First-principles data

## AlN in P63mc, Pd migration by the interstitial mechanism, wurtzite, charge 0
r²SCAN results
migration barrier (within the (0 0 1) plane): 1.08 eV
upper bound on the migration barrier (in all three dimensions): 1.91 eV

## Ne in Fm-3m, No. 225, neon interstitial migration, path: the easiest
r²SCAN+rVV10 on a learned potential's paths results
migration barrier: 0.02 eV

## LiTaO3 in R3c, Cu migration by the interstitial mechanism, rhombohedral, charge +1
HSE results
migration barrier (within the (0 0 1) plane): 0.76 eV

## zinc-blende CdTe, diffusion of cadmium-site silicon via cadmium vacancies, neutral charge state
HSE results
migration barrier (in all three dimensions): 2.00 eV
top of the highest hop in which the guest moves: 2.00 eV